Computed values

With DFT (r2SCAN), we obtain for Tl₃H₂Br in No. 71 (at 1.5 GPa) a wavenumber of the lowest-lying optical phonon at the Brillouin zone centre (negative if imaginary) of -28.38 1/cm.

Calculations on Na2CdSnSe3S in P1 with DFT (r2SCAN) yield a ΔEf of -0.91 eV atom⁻¹.

With DFT (r2SCAN), we obtain for Pt₃AuInSn in No. 156 a ρλ figure of merit for c-axis transport of 12.42 10⁻¹⁶ Ω m².

Calculations on YAlGe in No. 11 with DFT (PBEsol) yield a DOS near EF (about ±0.4 eV) of 0.305 states/eV per atom and a maximum phonon frequency at Γ (simulation cell) of 311.2 1/cm.